DFT results

crystal	system	functional	remark	result
Si(100)-(2×1) with two H atoms per dimer, one at each end	Cl atom (in ClOS; bonded to S) of reacted SOCl2 (split into ClOS (on Si) and Cl (on Si)), coverage 0.85 × 10¹⁴ cm⁻²	r2SCAN ΔSCF on r2SCAN+rVV10 geometries	its lab check passed, but had no case like this; other products may be lower; less sure, as electrons probably drifted into a level that the hole pulls down	core-level Cl 2p3/2 binding energy (from the vacuum level of the adsorbate-free surface, calibrated to one measured line) 204.45 eV
OH-terminated amorphous SiO2 (4.1 OH nm⁻²)	Cl atom (bonded to Mo; one of 4 alike) of intact adsorbed MoOCl4, coverage 0.69 × 10¹⁴ cm⁻²	HSE06 ΔSCF on r2SCAN+rVV10 geometries	its lab check passed, but had no case like this; one small patch, and a learned potential made the glass; the surface is metastable, as it has a lower form	core-level Cl 2p3/2 binding energy (from the vacuum level of the adsorbate-free surface, calibrated to one measured line) 204.82 eV
Mo(110) with one threefold-site O atom per two top-layer Mo atoms (2×1 periodicity)	Cl atom (in Cl3MoO; bonded to Mo) of reacted MoOCl4 (split into Cl3MoO (on Mo and O) and Cl (on Mo)), coverage 0.89 × 10¹⁴ cm⁻²	PBEsol ΔSCF on r2SCAN+rVV10 geometries	its lab check passed, but had no case like this; other products may be lower	core-level Cl 2p3/2 binding energy (from the Fermi level, calibrated to one measured line) 197.49 eV
clean Ru(0001) surface	Cl atom (bonded to Si, and to Ru of the surface) of intact adsorbed SiMe3Cl, coverage 0.99 × 10¹⁴ cm⁻²	r2SCAN ΔSCF on r2SCAN+rVV10 geometries	its lab check passed, but had no case like this; at best metastable, as a reacted form is lower	core-level Cl 2p3/2 binding energy (from the Fermi level, calibrated to one measured line) 199.77 eV
HfO2(-111) (monoclinic, fluorinated, F coverage 18.3 nm⁻²)	Cl atom (bonded to Mo; one of 2 alike) of intact adsorbed MoO2Cl2, coverage 0.76 × 10¹⁴ cm⁻²	r2SCAN ΔSCF on r2SCAN+rVV10 geometries	its lab check passed, but had no case like this; the surface is metastable, as it has a lower form; a bond of the surface opens	core-level Cl 2p3/2 binding energy (from the vacuum level of the adsorbate-free surface, calibrated to one measured line) 206.11 eV
amorphous Al2O3 with 7.2 OH per nm²	Cl atom (bonded to Si; Cl-Si 2.36 Å; one of 2 alike) of intact adsorbed SiMeCl3, coverage 0.90 per nm²	PBEsol ΔSCF on r2SCAN+rVV10 geometries	its lab check passed, but had no case like this; one small patch, and a learned potential made the glass; the surface is metastable, as it has a lower form; at best metastable, as a reacted form is lower; a bond of the surface opens	core-level Cl 2p3/2 binding energy (from the vacuum level of the adsorbate-free surface, calibrated to one measured line) 203.16 eV
Ir(111), with a quarter layer of O in fcc hollows (2×2)	Cl atom (bonded to 2 Ir of the surface) of reacted SiMeCl3 (split into CH3Cl2Si (on Ir and O) and Cl (on Ir)), coverage 0.98 per nm²	r2SCAN ΔSCF on r2SCAN+rVV10 geometries	its lab check passed, but had no case like this; other products may be lower	core-level Cl 2p3/2 binding energy (from the Fermi level, calibrated to one measured line) 198.08 eV
bare NiSi(010), in the setting Pnma, whose b is the shortest axis	Cl atom (bonded to Si of the surface) of reacted SiH2Cl2 (split into ClH2Si (on Ni and Si) and Cl (on Si)), coverage 0.89 per nm²	PBEsol ΔSCF on r2SCAN+rVV10 geometries	its lab check passed, but had no case like this; the thin slab distorts; the surface is metastable, as it has a lower form; other products may be lower	core-level Cl 2p3/2 binding energy (from the Fermi level, calibrated to one measured line) 198.78 eV
AlN(10-10), with one NH2 on each top Al and one H on each top N	Cl atom (in ClMoO2; bonded to Mo) of the adsorbed product of the step N-H* + MoO2Cl2 → N-MoO2Cl* + HCl, coverage 1.08 per nm²	HSE06 ΔSCF on r2SCAN+rVV10 geometries	its lab check passed, but had no case like this; the product may have lower forms	core-level Cl 2p3/2 binding energy (from the vacuum level of the adsorbate-free surface, calibrated to one measured line) 202.60 eV